DFT results

| crystal | symmetry | system | method | remark | result |
|---|---|---|---|---|---|
| WRuCu2Al6 | Amm2 | neutral antisite W on the Cu sublattice (W(Cu)) (14-fold site), relative to the pure elements, supercell of 30 atoms | r2SCAN | - | ΔEf 0.33 eV |
| Gd3InO6 | R-3 | Zr atom occupying an In lattice site (Zr(In)) (site 2 of 2), 1/4 substitution | PBEsol | - | lattice parameter a 9.618 Å; length of lattice vector c 11.13 Å; avg. dopant–NN distance (6 neighbors) 2.121 Å; change in average atomic volume 0.243 % |
| RhCr3S6 | R-3 | Zn atom occupying a Cr lattice site (Zn(Cr)) (site 2 of 2), 1/9 substitution | HSE06 | - | DOS within ~0.4 eV of EF 0.132 states/eV per atom; spin polarization around the Fermi energy 41.02 %; net spin magnetization integrated over the cell 5 Bohr magnetons; max. atomic spin moment ms 2.914 Bohr magnetons |
| ScBiS3 | P21/m | (100) surface, 6.1 Å film | PBEsol | - | surface energy γ 0.35 J m-2 |
| SrPb3O4 | Pm-3m | - | WC | - | incompressibility 96 GPa |
| Cu6BiPS8 | F-43m | - | HSE06 | - | calculated band-gap energy 0.00 eV |
| MgSc2Sn2(100) | P4/mbm | film thickness 3.7 Å | LDA | - | DOS within ~0.2 eV of EF 1.441 states/eV per atom |
| CuBC4N4 | P-43m | F atom occupying a C lattice site (F(C)), 1/16 substitution | HSE06 | doubtful: this method may have relaxed the cell to another structure than the given one | substitution energy 2.30 eV |
| CaScAuSe3 | P2_1/m | Ag atom occupying a Ca lattice site (Ag(Ca)), 1/4 substitution | r2SCAN | - | substitution energy 4.13 eV |
| Mg6Sn5Bi(001) | Immm | film thickness 7.2 Å | HSE06 | - | calculated band-gap energy 0.00 eV |
| Ga8Te4Se3S | P1 | neutral Se vacancy defect (Vac(Se)) (site 3 of 3), relative to the pure elements, supercell of 32 atoms | PBEsol+D3(BJ) | doubtful: it includes the strain energy of another functional's geometry | ΔEf 2.95 eV |
| Na2HfI6 | R-3 | free-standing 2D crystal, N = 2 layers | LDA | - | valence band maximum below the vacuum level 6.70 eV |
| Pt2PdB(100) | Cmcm | film thickness 8.4 Å | r2SCAN | doubtful: the cell, or its vacuum, may be too small for this result | electron work function 5.16 eV |
| Ba2AuN | R3m | - | r2SCAN+D4 | - | hole effective mass (harmonic mean over directions) 1.113 m₀ |
| Cu2CdGeSTe3 | Cm | (010) surface, 12.7 Å film | r2SCAN | - | calculated minimum direct band gap 0.653 eV |
| ordered In0.25Ga0.75Sb | Pm | Ge atom occupying a Ga lattice site (Ge(Ga)) (site 2 of 3), 1/12 substitution | HSE06 | doubtful | substitution energy 1.39 eV |
| MnCo3Al4 | P4/mmm | - | PBEsol | - | mean atomic volume 11.6 Å³ per atom |
| ordered Ta7W0.5Mo0.5 | P4/mmm | neutral interstitial H (H(i)), relative to the pure elements, supercell of 32 atoms | HSE06 | doubtful: it includes the strain energy of another functional's geometry | ΔEf -0.54 eV |
| Ti2Pt2S5O3 | Cm | - | HSEsol | - | calculated band-gap energy 0.00 eV |
| Cu4GaP10 | R3m | Co substituting for Cu (6-fold site), 1 in 8 | PBEsol | - | substitution energy 0.31 eV |
| NbRhNi4 | F-43m | Pd atom occupying a Rh lattice site (Pd(Rh)), 1/4 substitution | rev-vdW-DF2 | doubtful: it includes the strain energy of another functional's geometry | substitution energy -0.21 eV |
| C2N2H5Cl | Cmc2_1 | - | r2SCAN+D3(BJ) | - | effective mass of electrons 2.22 m₀ |
| Ti4Co7Ge3Si3 | R3m | neutral Ge-on-Co antisite (6-fold site), 34-atom cell, from the pure elements | LAK | doubtful: it includes the strain energy of another functional's geometry | ΔEf 4.61 eV |
| LaTeO4F | C2/m | (110) surface, 11.8 Å film | r2SCAN+D3(BJ)-ATM | - | valence band maximum below the vacuum level 8.98 eV |
| Ba2Mn2As2O | C2/m | neutral H interstitial, 28-atom cell | HSE06 | - | calculated maximum bandgap in the neighbourhood of the Fermi energy 0.949 eV; calculated gap between the highest occupied and lowest unoccupied levels 0.949 eV; net spin magnetization integrated over the cell 1 Bohr magnetons; max. atomic spin moment ms 4.003 Bohr magnetons |
| Hf3Pd4Si4 | Immm | - | r2SCAN | - | lattice parameter a 3.964 Å; unit-cell parameter b 6.755 Å; length of lattice vector c 13.03 Å |
| V5Au | P2/m | - | r2SCAN | - | DOS within ~0.4 eV of EF 0.966 states/eV per atom; G_Hill 74.29 GPa; Young's modulus (Voigt–Reuss–Hill average) 198.1 GPa; Poisson's ratio (Hill) 0.333; polycrystalline P-wave velocity 5.731 km s⁻¹; aggregate shear-wave velocity VS 2.866 km s⁻¹ |
| LiCdInSe3 | Cm | (010) surface, 8.4 Å film | vdW-DF-C09 | - | electron affinity (EA) 4.11 eV |
| ScPd4Au3(100) | I4/mmm | film thickness 4.1 Å | HSE06 | - | calculated band-gap energy 0.00 eV |
| Zr4GaGeC2 | P-6m2 | neutral Zr self-interstitial (Zr(i)), simulation box of 32 atoms | r2SCAN | - | greatest distance moved by any host atom 1.831 Å |
| Y2Mo2O7 | Fd-3m | - | PBEsol | - | DOS within ~0.4 eV of EF 0.309 states/eV per atom; spin polarization around the Fermi energy 81.72 %; max. atomic spin moment ms 1.246 Bohr magnetons |
| ScCu2Si2 | I4/mmm | - | LDA | - | DOS within ~0.4 eV of EF 0.253 states/eV per atom |